Computed values

| Compound | Space group | System | Method | Remark | Result |
|---|---|---|---|---|---|
| tetragonal Mn3Co5Ni2 | P4/mmm, no. 123 | (110) surface plane, 6.9 Å film | GGA-PBEsol | not the ground state | electron work function 4.56 eV |
| cubic Y2RuNi | Fm-3m, no. 225 | (110) surface plane, 4.7 Å film | HSE06 | - | DOS within ~0.2 eV of E_F 0.530 states/eV per atom |
| AlPSiS | P3m1 | sheet, 3 layers | r2SCAN+D3(BJ) | - | cleavage energy 0.35 J/m^2 |
| orthorhombic GeO (germanium monoxide) | Pmn2_1, no. 31 | two-dimensional (2D) nanosheet, 1 layer | rVV10 | - | E_vac − E_VBM 5.87 eV |
| tetragonal Fe2TlS2 | I4/mmm, no. 139 | Mn_Fe center, 1 in 10 | GGA-PBEsol | - | substitution energy E_sub -0.06 eV |
| monoclinic W3MoS7Se | Pm, no. 6 | neutral Se_i center, 24-atom cell, from the pure elements | GGA-PBEsol | doubtful: it includes the strain energy of another functional's geometry | defect formation energy 2.62 eV |
| rhombohedral SrRu2IrGa4 | R-3m, no. 166 | neutral Ru_Sr center, 32-atom cell | GGA-PBEsol | - | DOS within ~0.4 eV of E_F 0.643 states/eV per atom |
| rhombohedral RbLi2BiCl6 | R-3, no. 148 | (11-20) surface plane, 9.9 Å film | LDA | - | calculated direct band gap 3.302 eV |
| VTaO4 | P21/c | (001) surface, 10.0 Å film | r²SCAN | - | net magnetization 0.33 μB/atom |
| monoclinic Pd8As2P | C2/m, no. 12 | (100) surface plane, 6.7 Å film | GGA-PBEsol | - | electron work function 4.81 eV |
| tetragonal LaAgF4 | P4/mmm, no. 123 | - | PET-MAD-S 1.6 (machine-learned potential) | - | average volume per atom 15.8 A^3/atom |
| monoclinic AuPS2 | Pm, no. 6 | - | r2SCAN+D3(BJ) | - | heat of formation -0.21 eV atom⁻¹ |
| rhombohedral Ba3NiO4 | R-3c, no. 167 | Ti_Ni center, 1 in 4 | r²SCAN | doubtful: the run may have ended in a false, metastable or unconverged electronic or spin state | calculated largest energy gap near the Fermi level 1.117 eV; calculated energy gap between occupied and unoccupied states 0.000 eV |
| monoclinic GaAl2PSb2 | Cm, no. 8 | - | GGA-PBEsol | - | bulk modulus 62 GPa |
| trigonal In2Al4As5Sb | P3m1, no. 156 | Sn_Al center (site 2 of 4), 1 in 16 | MACE-MPA-0 (machine-learned potential) | - | substitution energy E_sub 1.04 eV |
| tetragonal PtAuAgZn | P4mm, no. 99 | - | OFR2 | doubtful: it includes the strain energy of another functional's geometry | heat of formation -0.25 eV atom⁻¹ |
| tetragonal ScPt2Zn | I4/mmm, no. 139 | neutral Pt_Sc center, 32-atom cell, from the pure elements | r2SCAN+SOC | - | defect formation energy 2.19 eV |
| monoclinic ordered Ga0.5Al0.5As | Pm, no. 6 | neutral V_As center (site 6 of 6), 48-atom cell, from the pure elements | PET-OMAD-S+D3(BJ) (machine-learned potential) | - | defect formation energy 3.14 eV |
| Ti4InSbN2 | P-6m2 | neutral In vacancy, 32-atom cell | r²SCAN | - | mean radial shift ⟨Δr⟩ of the defect's first neighbours (negative if inward) 0.004 Å; largest displacement magnitude among host-lattice atoms 0.054 Å |
| rhombohedral Mg2BiN | R-3m, no. 166 | neutral Mg_Bi center, 28-atom cell | WC | - | DOS within ~0.4 eV of E_F 0.149 states/eV per atom |
| coesite (SiO2) | C2/c | Bi substituting for Si (site 2 of 2), 1 in 8 | GGA-PBEsol | - | M_tot per cell 1 μ_B; largest local spin magnetic moment μ_spin 0.199 μ_B |
| tetragonal Mg2AuIn | P4/mmm, no. 123 | - | r2SCAN+SOC | - | DOS within ~0.4 eV of E_F 0.321 states/eV per atom |
| rhombohedral Rh4BiP3S4 | R3, no. 146 | - | LDA | - | calculated band-gap energy 1.06 eV |
| Ba3Sb2P | P-62m | Sn substituting for Sb, 8.33% Sn | r²SCAN | - | unit cell dimension a 9.026 Å; cell length c 6.811 Å; mean dopant–nearest-neighbour distance 2.867 Å; volume change per atom 0.115 % |